| compound | space group | theory | result |
|---|---|---|---|
| MnS | #38 | DFT-r2SCAN | electron effective mass along [100] 0.57 m_e; m_e* along c 1.3 m_e; b-axis electron effective mass 1.6 m_e |
| Li4TlBiO6 | #5 | r²SCAN shifted to the HSE06 gap | n (λ = 589 nm, E at 43° to c) 2.10; refractive index along the b axis at 589 nm 2.13; refractive index for 589 nm light polarised at an angle of 24° to the a-axis 2.13 |
| TaIr5Al4 | P4/mmm | DFT-r2SCAN | N(E_F) with SOC 0.18 per eV per atom; cohesive energy per atom with spin-orbit coupling (SOC) 6.35 eV/atom |
| SrPuBr4 | #166 | r²SCAN+rVV10 | effective density of states in the valence band at 300 K 3.7e+20 per cm³; splitting between the top valence band and the next same-spin band 0.00 eV |
| LiTl(CO3)2 | R-3 | DFT-r2SCAN | m* of holes parallel to the (001) plane 2.4 m_e; effective hole mass along the crystallographic c axis 35 m_e |
| CaAg2AlS4 | #121 | DFT-r2SCAN | aluminum electric field gradient (V_zz) -0.08 ×10²¹ V/m²; Al-site field-gradient asymmetry parameter 0.00; Al NQCC (absolute value) 0.298 MHz; Al NQR frequency ν_NQR (highest line) 0.089 MHz; sulfur electric field gradient (V_zz) -8.08 ×10²¹ V/m²; S-site field-gradient asymmetry parameter 0.91 |
| HgCr2(P2O7)2 | P-1 | r²SCAN+U | atomic volume 12.0 Å3/atom |
| Li2BaAl2Ge2 | #166 | DFT-r2SCAN | average atomic basin volume of lithium from Bader analysis 3.6 Å³; average atomic basin volume of barium from Bader analysis 28.6 Å³; average atomic basin volume of aluminum from Bader analysis 16.8 Å³; average atomic basin volume of germanium from Bader analysis 38.2 Å³ |